Simulation summary

optB88-vdW//rev-vdW-DF2 predicts that the reaction HCOOH* → HCO* + OH* on Ru(10-15) precovered with 1.2 dmpd per nm² (1.69 nm² cell, dmpd: 2,4-dimethylpentadienyl) (remark: the same calculation in rev-vdW-DF2 missed its lab check on clean surfaces' barriers; the clean surface's cell may differ in width) has a transition-state destabilization relative to the clean surface, both energies referenced to the gas (positive = less stable) of -0.03 eV.

optB88-vdW//rev-vdW-DF2 gives H2O* → OH* + H* on Ir(111) at a MeCp precoverage of 1.9 nm⁻² (cell cross-section 1.61 nm^2) (remark: the same calculation in rev-vdW-DF2 missed its lab check on clean surfaces' barriers; it binds differently on the clean surface; the clean surface's cell may differ in width) a transition-state destabilization relative to the clean surface, both energies referenced to the gas (positive = less stable) of 0.00 eV.